Calculated properties

Compound	System	Method	Remark	Result
bare Ru(0001) surface	reaction [C4H9S]* + Ru(acac)3 → acac* + [C4H9S]Ru(acac)2 (Ru(acac)3 = tris(acetylacetonato)ruthenium) at a full inhibitor layer of butanethiol (bound by BuSH → C4H9S* + ½ H2; 5.7 per nm²), less one molecule per cell,, 1.57 nm² cell, gas at 10 Pa	transition-state theory on rev-vdW-DF2//r2SCAN+rVV10	not checked against measurements; a structure isn't fully relaxed; a surface atom is drawn up, over an unknown barrier; from a constrained structure, not a true saddle; with estimated vibrations	log10 of the rate constant of the reaction from the adsorbed state in s⁻¹ (250 °C) -54.8
a-Al₂O₃ with 7.2 F/nm²	bis(ethylcyclopentadienyl)ruthenium adsorbed, 1.11 nm² cell	transition-state theory on r2SCAN+rVV10	not checked against measurements; one patch of a glass that a learned potential made; the slab has a lower form	Arrhenius activation energy of molecular desorption (250 °C) 1.15 eV; log10 of the prefactor of molecular desorption in s⁻¹ (250 °C) 17.6; log10 of the rate constant of molecular desorption in s⁻¹ (150 °C) 3.9; log10 of the rate constant of molecular desorption in s⁻¹ (250 °C) 6.6; log10 of the rate constant of molecular desorption in s⁻¹ (350 °C) 8.3; log10 of the rate constant of molecular desorption in s⁻¹ (450 °C) 9.6